Calculated properties

Calculations on isolated Y atom on free-standing monolayer 1H-MoS2 with one Re-for-Mo substitution with r2SCAN+rVV10 (remark: not checked against measurements; a trap on the path costs more to leave) yield a through-plane migration barrier across the sheet from the landing site of 3.66 eV.
Calculations on one Cl atom on free-standing monolayer h-BN with a single B vacancy whose 3 rim atoms are replaced by O with r2SCAN+rVV10 (remark: r2SCAN+rVV10 missed the one such barrier measured; bonds of the sheet break open) yield an energy of the membrane-crossing transition state relative to the separated atom and sheet of 2.83 eV, an energy at the penetration saddle point, ½ Cl2 reference of 4.12 eV and a transmission transition-state energy referenced to the adsorbed atom on the undefected layer of 3.47 eV.